{"compound": "CaY2O4", "space_group": "Fd-3m", "method": "r2SCAN", "E_form [eV per atom]": -3.6}
{"compound": "CuO7SrV2", "space_group": "Pnma", "method": "r²SCAN+U", "E_form [eV per atom]": -2.4}
{"compound": "LiO4SiV", "space_group": "Cmcm", "method": "r²SCAN+U", "E_form [eV per atom]": -2.8}
{"compound": "In3Ir2Ti3", "space_group": "P-62m", "method": "r2SCAN", "E_form [eV per atom]": -0.6}